DFT results

1. Rh3HfSc2 [Cmmm, orthorhombic]: DFT-r2SCAN permittivity at 633 nm (ε1) -3.1, permittivity at 633 nm (ε2) 11
2. Ga2Nb3N [P4132, cubic]: DFT-r2SCAN permittivity at 633 nm (ε1) 3.5, permittivity at 633 nm (ε2) 25
3. SnPdRuSc [F-43m, cubic]: DFT-r2SCAN permittivity at 633 nm (ε1) 4.1, permittivity at 633 nm (ε2) 14
4. Ga4ZnCo [Ibam, orthorhombic]: DFT-r2SCAN permittivity at 633 nm (ε1) 0.14, permittivity at 633 nm (ε2) 26
5. InPt2Hf2 [P4/mbm, tetragonal]: DFT-r2SCAN permittivity at 633 nm (ε1) 1.1, permittivity at 633 nm (ε2) 16
6. InAu2Ho [Fm-3m, cubic]: DFT-r2SCAN permittivity at 633 nm (ε1) -19, permittivity at 633 nm (ε2) 11
7. Pt6Bi2P [C2/m]: DFT-r2SCAN permittivity at 633 nm (ε1) 2.2, permittivity at 633 nm (ε2) 25
8. Ag3YCa [Cmcm, orthorhombic]: DFT-r2SCAN permittivity at 633 nm (ε1) -11, permittivity at 633 nm (ε2) 8.4
9. Pt12ZnGa3 [P4/mmm]: DFT-r2SCAN permittivity at 633 nm (ε1) 12, permittivity at 633 nm (ε2) 37
10. Zn2MgSr4 [R-3m, rhombohedral]: DFT-r2SCAN permittivity at 633 nm (ε1) -3.8, permittivity at 633 nm (ε2) 7.5
11. Pd5Au5In2 [C2/m]: DFT-r2SCAN permittivity at 633 nm (ε1) -8.6, permittivity at 633 nm (ε2) 14
12. GaPt5Sc6 [P2/m, monoclinic]: DFT-r2SCAN permittivity at 633 nm (ε1) -5.4, permittivity at 633 nm (ε2) 8.2
13. Zn5Pd2Mg5 [Immm, orthorhombic]: DFT-r2SCAN permittivity at 633 nm (ε1) -17, permittivity at 633 nm (ε2) 20
14. AgSr2Si [R3m, rhombohedral]: r2SCAN+rVV10 permittivity at 633 nm (ε1) 1.9, permittivity at 633 nm (ε2) 7.9
15. Ga3RhRu2Pa3 [P-62m, hexagonal]: DFT-r2SCAN permittivity at 633 nm (ε1) 5.7, permittivity at 633 nm (ε2) 24
16. Al2GaMgBa [Imm2, orthorhombic]: DFT-r2SCAN permittivity at 633 nm (ε1) 2.3, permittivity at 633 nm (ε2) 23